First-principles data

compound; space group; case; method; remark; ⁶⁹Ga nuclear quadrupole coupling eQV_zz/h [MHz]; Voronoi spin population of the atom [electrons]
wurtzite GaN; P63mc; Si on Ga's site next to a vacancy of Ga, charge +1, spin 3/2, about C1 symmetry, nucleus: Ga with 4 N at 1.92 to 1.98 Å, 4.75 Å from the atom with the most spin; r2SCAN on HSE06 geometries; "a state with opposed spins is lower; the ground state is unsure"; -15.2; -0.008